orthorhombic RhPtNi2Cu4 [Fmm2]; r2SCAN-L (remark: doubtful: it includes the strain energy of another functional's geometry); energy of mixing from PtNiCu2 and RhNiCu2 in the Pmm2 structure 0.414 meV/atom